Simulation summary

DFT (r2SCAN) gives Sc5Bi3S [P63/mcm] a mean Bader basin volume (Sc) of 13.0 Å³, a mean Bader basin volume (Bi) of 38.2 Å³ and a mean Bader basin volume (S) of 23.0 Å³.

r²SCAN+rVV10 gives C8H16 [P21/c] an electron density of states mass of 3.4 m_e, an effective density of conduction states at 300 K of 1.6e+20 per cm³, a distance to the next conduction band of 0.00 eV, a hole mass of 2.5 m_e, a hole density of states mass of 3.2 m_e and an effective density of valence states at 300 K of 1.4e+20 per cm³.

DFT (r2SCAN) gives YScAuZn [F-43m, #216] a states at the Fermi level per eV per atom of its element (Y 4d) of 0.78, a states at the Fermi level per eV per atom of its element (Sc 3d) of 0.89, a states at the Fermi level per eV per atom of its element (Au 5d) of 0.10 and a states at the Fermi level per eV per atom of its element (Zn 3d) of 0.010.

DFT (r2SCAN) predicts that SrMg2Ag4Zn [R-3m] has an interband ε2 (3 eV) of 5.7 and an interband ε2 (5 eV) of 2.9.

r²SCAN+U gives AcCrGeO₆ [P-31c, #163] an electron density of states mass of 4.8 m_e, an effective density of conduction states at 300 K of 2.6e+20 per cm³, a distance to the next conduction band of its spin of 0.00 eV, a distance to the conduction bottom of the other spin of 1.10 eV, a hole mass of 4.9 m_e and a hole density of states mass of 6.3 m_e.

DFT (r2SCAN) predicts that Na₂CaMgF₆ [P2₁/c, #14] has an electrons per atom (filled shells, F 2p) of 5.8 and a band centre from the valence band top (filled shells, F 2p) of -0.88 eV.

DFT (r2SCAN) gives Tm5S7 [C2/m] (remark: 4f levels left out) a theoretical band gap of 0.00 eV.

DFT (r2SCAN) gives NdP₃O₉ [C222₁, #20] a hole mass (along b) of 1.9 m_e and a hole mass (along a) of 3.2 m_e.

DFT (r2SCAN) predicts that Ti₂Pt₂GeSi [Pm, #6] has a bulk modulus of 173 GPa.

DFT (r2SCAN) predicts that Ag₂TeO₄ [Pbam, #55] has a shear modulus of 17.2 GPa, a Young's modulus of 48.8 GPa, a Poisson ratio of 0.42, a density of 7.17 g/cm³, a hydrostatic bulk modulus of 97.3 GPa and a universal anisotropy index of 5.5.

r²SCAN+rVV10 gives Cs₆H₃Br₂Cl [C2/m, #12] a mean electron effective mass of 0.55 m_e.

DFT (r2SCAN) gives Ra₂ZnTeO₆ [Fm-3m, #225] an electron density of states mass of 0.21 m_e, an effective density of conduction states at 300 K of 2.4e+18 per cm³, a hole mass of 2.6 m_e, a hole density of states mass of 11 m_e, an effective density of valence states at 300 K of 9.1e+20 per cm³ and a distance to the next valence band of 0.00 eV.

r²SCAN+rVV10 predicts that BiSc₆Te₅ [C2/m, #12] has a plasma frequency of 4.01 eV, a rms Fermi velocity of 4.87 ×10⁵ m/s, a resistivity times mean free path of 15.8 ×10⁻¹⁶ Ω m², a lowest plasma frequency of 3.66 eV, a highest plasma frequency of 4.22 eV and a resistivity times mean free path along best axis of 14.6 ×10⁻¹⁶ Ω m².

DFT (r2SCAN) gives MgHf₂S₄ [C2/m, #12] an elastic constant (C46) of -1.0 GPa.

DFT (r2SCAN) predicts that Ca₃In₂Al [Cmmm, #65] has an elastic constant (C11) of 85.1 GPa, an elastic constant (C12) of -1.7 GPa, an elastic constant (C13) of 32.2 GPa, an elastic constant (C22) of 85.4 GPa, an elastic constant (C23) of 31.9 GPa and an elastic constant (C33) of 51.7 GPa.

hybrid DFT (HSE06) gives AgIrCl₆ [C2, #5] a theoretical least direct gap of 0.93 eV.